DFT results

F6FeSc (space group #225) by r²SCAN+U → slope of Eg versus pressure 5.3 meV/GPa, calculated band gap volume deformation potential -0.56 eV, calculated volume deformation potential of the minimum direct band gap -0.57 eV, relative change in magnetic moment per unit volumetric strain, (dM/M)/(dV/V) 0.01, K 106 GPa
CoO4Ta (space group #13) by r²SCAN+U → electric field gradient Vzz at Co 0.86 ×10²¹ V/m², EFG asymmetry (Co) 0.23, magnitude of the Co quadrupole coupling constant 8.76 MHz, highest Co NQR frequency 1.87 MHz, electric field gradient Vzz at Ta 23.2 ×10²¹ V/m², EFG asymmetry (Ta) 0.37
Mo4NbV7 (space group #2) by r2SCAN → average Bader volume of Nb 16.3 Å^3, average Bader volume of V 12.2 Å^3, average Bader volume of Mo 17.9 Å^3
La2Mg2Ag9In (space group C222) by r2SCAN → plasma frequency 3.84 eV, root-mean-square Fermi velocity 4.93 ×10⁵ m/s, ρ0 × λ 17.8 ×10⁻¹⁶ Ω m², plasma frequency along the direction where it is lowest 3.72 eV, maximum Drude plasma frequency 4.06 eV, ρλ along the most favorable axis 15.4 ×10⁻¹⁶ Ω m²
CrNiAl12 (space group Amm2) by r2SCAN → dNN(Cr–Al) 2.47 Å, dNN(Ni–Al) 2.47 Å
AgAsBaTe3 (space group #11) by r²SCAN+rVV10 → enthalpy of formation -0.69 eV per atom
Al5Si6Y4 (space group #36) by r2SCAN → product of resistivity and electron mean free path along the least favourable axis 52.6 ×10⁻¹⁶ Ω m²
BiO6PdSb (space group #163) by r2SCAN → ab-plane hole mass 3.1 mₑ, hole effective mass along the c axis 1.1 mₑ